Calculated properties

Calculations on the reaction O-[C5H13O2Si]* + MoO2Cl2 → O-MoO2Cl* + [C5H13O2Si]Cl at a full inhibitor layer of trimethoxy(propyl)silane (bound by Si(nPr)(OMe)3 + H* → SiC5H13O2* + CH4O; 0.7 per nm²) on methylated amorphous SiO2 (a model of SiOCH), with 2.8 Si-CH3 and 1.4 OH per nm² (1.45 nm² cell) with HSE06-D3(BJ)//r2SCAN+rVV10 (remark: not checked against measurements; one patch of a glass that a learned potential made; the slab may have a lower form) yield a ΔE‡ relative to the separated reactants of 0.79 eV, an activation energy from the adsorbed state of 1.34 eV, a final-state energy with products adsorbed, relative to reactants at infinite separation of -0.19 eV and a reaction energy to the fully separated products, referenced to the separated reactants of 0.58 eV.